Calculated properties

According to HSE06, K3GaF6 in Fm-3m, No. 225 has a magnetic moment per atom of 0.0 μB per atom.

According to PBE, Ta5Co3B in P63/mcm, No. 193 has a volume per atom of 14 Å3/atom.

According to r2SCAN, ThNi8Si4B in I4/mcm, No. 140 has a formation energy of -0.6 eV/atom.

At the r2SCAN+rVV10 level, beta-Li3N shows a formation energy of -0.5 eV/atom. In the lab, Li3N (P6/mmm) shows a formation enthalpy of -165 kJ/mol (298 K).

According to r2SCAN, CsBeAs in P63/mmc has a density ρ of 4.54 g/cm^3, a ΔE vs. competing phases of 119 meV/atom and a cohesive energy Ec of 2.91 eV/atom.

At the r2SCAN+U level, Ac2CoMnO6 in C2/m, No. 12 shows a volume per atom of 12 Å3/atom.

At the r2SCAN+rVV10 fit to orders, Monte Carlo level, CrSeCl in P3m1, No. 156 (transition: Curie) shows a Curie temperature from energy mapping of 231 K.

According to r2SCANh, Ca3AsN in Pnma, No. 62 has a calculated band gap of 1.8 eV.